Computed values

r2SCAN+rVV10 predicts that ScAlSe₃ [Pnma] has a formation energy of -1.5 eV/atom.

r2SCAN meta-GGA predicts that Pt8Hg [P-3m1] has a magnetic moment of 0.0 μB/atom.

r2SCAN meta-GGA predicts that La₂Pd₂Al [Immm] has a volume of 23 Å³/atom.

r2SCAN meta-GGA predicts that the (111) Os₂FeSb surface [Fm-3m] has a surface energy of 1.4 J/m2.

DFT (PBEsol) gives the (210) surface of C15 HfW2 [Fd-3m] a surface energy of 3.5 J/m2.

Experimentally, Ta2O5 (phase not stated) has a shear modulus of 58 GPa (effective C44 of textured sputtered film, surface acoustic waves) and a Young's modulus of 133 GPa (film, dual ion beam sputtered). r2SCAN meta-GGA predicts that Ta₂O₅ [Pnma] has a shear modulus of 44 GPa and a Young's modulus of 117 GPa.

r2SCAN+rVV10 gives Y₂Sn₂Se₅ [P-3m1] a formation energy of -1.3 eV/atom.

r2SCAN meta-GGA predicts that RbReF₆ [R-3] has a bulk modulus of 18 GPa.

DFT-LDA predicts that Ir₆BeGa₄Al [P4mm] has a shear modulus of 110 GPa and a Young's modulus of 290 GPa.

r2SCAN meta-GGA predicts that AuCrTe₄ [P2₁/c] has a magnetic moment of 0.0 μB/atom.

r2SCAN meta-GGA predicts that the (102) V₄Mo₃Tc surface [Pmmm] has a surface energy of 2.9 J/m2.

r2SCAN meta-GGA predicts that the (01-12) InAlO₃ surface [R-3] has a surface energy of 1.5 J/m2.

r2SCAN meta-GGA predicts that NaNd3SiS7 [P63] has a volume of 22 Å³/atom.

an optimally tuned hybrid (PBE-based, with a spin-orbit correction) gives AgPS₃ [C2/m] a calculated excess of the least direct gap over the band gap, by the optimally tuned hybrid of 0.29 eV.

r2SCAN meta-GGA gives Cs₂Na₁₀Pt₁₃Cu₁₀ [C2/m] a volume of 19 Å³/atom.

RPBE gives the (0001) CoNi₂ surface [P6₃/mmc] an adsorption energy of whole H2S in RPBE of -0.12 eV.

r2SCAN meta-GGA gives Y7AmB16 [P6/mmm] a volume of 12 Å³/atom.

r2SCAN meta-GGA gives the (001) surface of Sr10Al4Si6O [Immm] (remark: on (001), C next to Sr, H to Si and Sr) a barrier to splitting adsorbed CH4 in r2SCAN of 1.19 eV, a barrier to splitting gaseous CH4 in r2SCAN of 1.06 eV and a transition-state energy for splitting CH4 in r2SCAN of 1.06 eV.

RPBE gives the (100) Pd₅B₂ surface [C2/c] an adsorption energy of O by RPBE of -0.31 eV, an adsorption energy of CO by RPBE of -1.06 eV and an adsorption energy of O less that of CO by RPBE of 0.75 eV.

r2SCAN meta-GGA gives Ni₂GeSb [Pmmn] a formation energy of -0.2 eV/atom.

r2SCAN meta-GGA gives Re₂BC [P-6m2] a density of 16.10 g/cm³, an energy above competing phases of 37 meV/atom, a cohesive energy of 7.40 eV/atom and a states at Fermi level of 0.20 per eV per atom.

DFT (PBEsol) predicts that Bi₂ThHfO₇ [Cmcm] has a magnetic moment of 0.0 μB/atom.

DFT-LDA gives the (110) PrNiGe₃ surface [I4mm] (spin polarisation off) a surface energy of 1.2 J/m2.

r2SCAN meta-GGA gives LiTa₃C₂S₂ [R-3m] a bulk modulus of 163 GPa.